DFT results

formula & space group & case & functional & remark & highest phonon wavenumber at q = 0 (without LO–TO splitting) [cm⁻¹] \\
\hline
WReS3Se & P3m1 & - & r2SCAN+D3(BJ) & without LO-TO splitting & 436 \\
K2RbTlI4 & P2/m & - & DFT-PBEsol & without LO-TO splitting & 116 \\
LiScNiSn & F-43m & - & WC & without LO-TO splitting & 426 \\
orthorhombic RbBa$_2$TaO$_5$ (rubidium barium tantalum oxide) & No. 71 & +1.6% biaxial strain in the (010) plane, other dimensions held & DFT (r2SCAN) & without LO-TO splitting & 665 \\